Calculated properties

Ba$_{2}$Au$_{2}$Si [Cmcm] / r²SCAN / magnetic moment per atom 0.00 Bohr magnetons per atom
In$_{4}$Al$_{4}$SbAs$_{7}$ [P2] / HSE06 / calculated band gap in the presence of spin-orbit coupling 1.26 eV